Computed values

trigonal Y3PBi2 (P-3m1) was studied in rMS-RPBEl, where its density of electronic states g(E) within roughly 0.4 eV on either side of the Fermi level equals 0.199 states/eV per atom.
Within rSCAN, O replacing H in trigonal Cs2LiMnH6 (P-3m1) (16.7% O doping) is found to have a net magnetic moment of the simulation cell (spin only) of 3 Bohr magnetons and a maximum local spin moment of 2.787 Bohr magnetons.
rhombohedral Hf3ZrSe4H8 (R3m) was studied in r2SCAN meta-GGA, where its volume equals 12.1 A^3/atom.
Within r2SCAN meta-GGA, In5SnSbAs2Te (P1) is found to have a ρ_calc of 5.512 g/cm³, an average distance from each atom to its closest neighbor of 2.717 Å, a length of lattice vector a of 6.414 Å, a b-axis lattice constant of 7.832 Å, a c of 7.845 Å and an average distance between Sb and its 4 nearest neighbours of 2.835 Å.
Within DFT (PBEsol), the (11-20) face of trigonal TaWMo2P4 (P3m1) (8.1-Å-thick slab) is found to have a work function Φ of 4.50 eV.
A neutral Pt vacancy in MgScPtCu (F-43m) (32-atom cell, from the pure elements) was studied in PET-MAD-S 1.6 (machine-learned potential), where its E_f equals 2.88 eV.
Within MS0, tetragonal TlAlSe2 (I4/mcm) is found to have a volume of 26.9 A^3/atom.
Nb replacing Ag in orthorhombic silver aluminium oxide (1 out of 8) was studied in DFT (PBEsol), where its net magnetic moment of the simulation cell (spin only) equals 2 Bohr magnetons and its maximum local spin moment equals 0.970 Bohr magnetons.
hexagonal NaSrBi (P-62m) was studied in PET-OMAD-S (machine-learned potential) (remark: without LO-TO splitting), where its top zone-centre optical mode equals 192 cm-1.
The (10-11) surface of Li2CaAg2As2 (R-3m) (11.2 Å film) was studied in GAM, where its electron affinity χ equals 3.37 eV.
Sb substituting for Ge (site 5 of 8) in Sn3Si5Ge8 (R3m) (1 in 24) was studied in BEEF-vdW, where its density of electronic states g(E) within roughly 0.4 eV on either side of the Fermi level equals 0.149 states/eV per atom.
Within HSE06 hybrid DFT, the (001) face of orthorhombic Ag4Cu (Cmcm) (8.0-Å-thick slab) (remark: doubtful: it includes the strain energy of another functional's geometry) is found to have a specific surface energy of 0.88 J/m^2.
monoclinic WTi3Mo2C6 (C2/m) was studied in r2SCAN meta-GGA, where its volume equals 10.2 A^3/atom.
Within rVV10, Cr replacing Mo (next to 4 S and 2 Se) in monoclinic Mo2V2S3Se5 (Pm) (1 out of 4) is found to have a density of electronic states g(E) within roughly 0.4 eV on either side of the Fermi level of 0.545 states/eV per atom, a spin polarization near the Fermi level of -13.18 %, a net magnetic moment of the simulation cell (spin only) of 1.372 Bohr magnetons and a maximum local spin moment of 1.307 Bohr magnetons.
The (110) face of orthorhombic AgCu9 (Pmmm) (4.2-Å-thick slab) was studied in MACE-MPA-0 (machine-learned potential), where its specific surface energy equals 1.12 J/m^2.
N replacing Se (next to 1 Sn and 2 V) in monoclinic VSnS2Se2 (Cm) (1 out of 12) was studied in r²SCAN+D3(BJ), where its length of lattice vector a equals 13.32 Å, its b-axis lattice constant equals 3.552 Å, its c equals 6.391 Å, its mean distance between the dopant and its 3 nearest neighbours equals 2.123 Å and its per-atom volume change ΔV/V0 equals -0.443 %.